* cubic Ba2NbSnO6 (Fm-3m): PBEsol (remark: doubtful: the cell and its end members may not have kept one structure) enthalpy of mixing ΔH_mix from the Pm-3m end members BaNbO3 and BaSnO3 64.31 meV per atom